{"compound": "W6V5Ti", "space_group": "Immm, No. 71", "system": "(001) face, 19.5 Å thick film", "method": "optB88-vdW", "DOS within ~0.2 eV of EF [states/eV per atom]": 0.972}